{"compound": "Ag4 Ca1 Mg1", "space_group": "#191", "method": "r2SCAN meta-GGA", "partial DOS of Ca 3d states at EF per eV and Ca atom": 0.50, "partial DOS of Ag 4d states at EF per eV and Ag atom": 0.032}
{"compound": "ScNiAl4", "space_group": "Pmma", "method": "r2SCAN meta-GGA", "real part of the dielectric function at 633 nm": -4.2, "ε2 at 633 nm": 31}
{"compound": "Ba1 Mn2 O9 P2", "space_group": "#5", "method": "r2SCAN+U", "average Bader volume of Ba [Å3]": 24.8, "average Bader volume of Mn [Å3]": 9.5, "average Bader volume of P [Å3]": 2.8, "average Bader volume of O [Å3]": 15.2}
{"compound": "B1 Ni6 Si2", "space_group": "#189", "method": "r2SCAN meta-GGA", "mean atoms-in-molecules (AIM) charge on Ni [e]": -0.11, "mean atoms-in-molecules (AIM) charge on Si [e]": 0.45, "mean atoms-in-molecules (AIM) charge on B [e]": -0.24}
{"compound": "C15H12N4OS", "space_group": "P-1", "method": "r2SCAN+rVV10", "ratio of bulk to shear moduli (K/G)": 2.50, "speed of sound (longitudinal) [km s⁻¹]": 3.73, "transverse sound velocity [km s⁻¹]": 1.90, "Debye velocity [km s⁻¹]": 2.13, "Debye temperature θD [K]": 301, "minimum lattice thermal conductivity [W/mK]": 0.94}
{"compound": "C7H5Cl2FN2O3", "space_group": "#2", "method": "r2SCAN+rVV10", "Vzz(F) [×10²¹ V/m²]": 26.9, "EFG asymmetry parameter η at the F site": 0.19}
{"compound": "Au1 Sc1", "space_group": "#62", "method": "r2SCAN meta-GGA", "reflectance at 450 nm [%]": 40, "reflectance at 550 nm [%]": 49, "reflectance at 633 nm [%]": 52, "reflectance at 650 nm [%]": 53}
{"compound": "Ag6 Ga1 Mg5", "space_group": "#71", "method": "r2SCAN meta-GGA", "E_form [eV per atom]": -0.18}